* LaIr3Sn2 in P6/mmm: r2SCAN main component V$_{zz}$ of the EFG tensor at Ir 8.15 ×10²¹ V/m², EFG asymmetry parameter η at the Ir site 0.61
* Sr$_{2}$Pt$_{6}$BSb in #166: r2SCAN main component V$_{zz}$ of the EFG tensor at Pt -11.8 ×10²¹ V/m², EFG asymmetry parameter η at the Pt site 0.09
* YAuAl in P-6m2: r2SCAN main component V$_{zz}$ of the EFG tensor at Au 43.8 ×10²¹ V/m², EFG asymmetry parameter η at the Au site 0.00, absolute value of eQV_zz/h at the gold nucleus 579 MHz, highest-frequency Au NQR line 289 MHz
* TbPtSn in #62: r2SCAN main component V$_{zz}$ of the EFG tensor at Pt 10.1 ×10²¹ V/m², EFG asymmetry parameter η at the Pt site 0.49
* MnPtGa in #187: r2SCAN main component V$_{zz}$ of the EFG tensor at Mn -0.05 ×10²¹ V/m², EFG asymmetry parameter η at the Mn site 0.00, absolute value of eQV_zz/h at the manganese nucleus 0.402 MHz, highest-frequency Mn NQR line 0.121 MHz, main component V$_{zz}$ of the EFG tensor at Pt 8.20 ×10²¹ V/m², EFG asymmetry parameter η at the Pt site 0.00
* HfPt$_{6}$Zn in #123: r2SCAN main component V$_{zz}$ of the EFG tensor at Hf -2.00 ×10²¹ V/m², absolute value of eQV_zz/h at the hafnium nucleus 163 MHz, highest-frequency Hf NQR line 34.9 MHz
* BaMg$_{2}$OsH$_{8}$ in #131: r2SCAN main component V$_{zz}$ of the EFG tensor at Os -12.9 ×10²¹ V/m², EFG asymmetry parameter η at the Os site 0.00, absolute value of eQV_zz/h at the osmium nucleus 268 MHz, highest-frequency Os NQR line 134 MHz
* NiPt2Cu5 in Pbam: r2SCAN main component V$_{zz}$ of the EFG tensor at Pt -1.19 ×10²¹ V/m², EFG asymmetry parameter η at the Pt site 0.57